{"formula": "amorphous oxide of In and Ga in the atomic ratio 1:5", "case": "H atom (neighbours Ga at 1.61 Å (which has 4 O), Ga at 2.03 Å (5 O); nearest O at 2.56 and 2.56 Å) at an O vacancy holding one H (charge -1; as H on metal; the missing O was bonded to 3 Ga; nearest metals Ga at 1.9 Å, Ga at 2.0 Å, Ga at 2.6 Å, Ga at 3.2 Å and Ga at 3.4 Å)", "xc": "r²SCAN", "remark": "such values missed their lab check, which had only other elements; a learned potential made the glass; metals trap two of the electrons, and in HSE06 such forms are almost never as stable as charge +1", "quadrupole coupling C_Q of ²H [MHz]": 0.080, "field-gradient asymmetry η": 0.08}
{"formula": "monoclinic ZrO2", "sg": "P21/c", "case": "Cd on Zr's site, charge -2, atom: O with 2 Zr at 1.97 to 2.07 Å and 1 Cd at 2.20 Å, 2.2 Å from the defect", "xc": "r2SCAN ΔSCF", "remark": "such values missed their lab check", "core-level O 1s binding-energy shift (relative to the same site in the perfect crystal) [eV]": -0.81, "core-level O 1s binding-energy shift (relative to the mean over O's sites in the perfect crystal) [eV]": -1.03, "initial-state part of the O 1s shift (relative to the same site in the perfect crystal) [eV]": -0.75, "final-state (screening) part of the O 1s shift (relative to the same site in the perfect crystal) [eV]": -0.06}
{"formula": "reaction Ti(N(CH3)2)2Cl2* + H* → Ti(N(CH3)2)Cl2* + HN(CH3)2* on Al-terminated γ-TiAl(110)", "xc": "r2SCAN+rVV10//rev-vdW-DF2", "remark": "the same calculation in rev-vdW-DF2 missed its lab check; the slab's lower magnetic state isn't used", "activation barrier from the separately adsorbed reactants [eV]": 1.72}
{"formula": "bare Co(0001)", "case": "O atom (bonded to C, and to 3 Co of the surface; accepting an H bond from O) of intact adsorbed acetylacetone (enol), coverage 1.19 per nm²", "xc": "r2SCAN+rVV10", "bond length O-C [Å]": 1.36, "shortest bond length O-Co (to the surface) [Å]": 2.06, "longest bond length O-Co (to the surface) [Å]": 2.23, "hydrogen-bond length from H to its acceptor (accepted from O) [Å]": 2.04, "height above the adsorbate-free surface's top heavy atom [Å]": 1.6}